DFT results

substitutionally Ta-doped Zn2SnO4 (P4122) (12.5% of Zn sites, 3.1×10²¹ cm⁻³), periodic neutral impurity centers of point group 1, first coordination shell of 6 O, pristine r2SCAN lattice vectors, non-SOC calculation / DFT-r2SCAN (remark: not checked against measurements; its carriers are neither clearly free nor bound) / mean energy of the minority-spin Ta d level in the conduction band (above the valence band edge): 5.05 eV / bottom of the minority-spin Ta d level in the conduction band (above the valence band edge): 4.39 eV / top of the minority-spin Ta d level in the conduction band (above the valence band edge): 5.76 eV / filling of the minority-spin Ta d level in the conduction band: 0.0 % / share on Ta of the minority-spin Ta d level in the conduction band: 51 %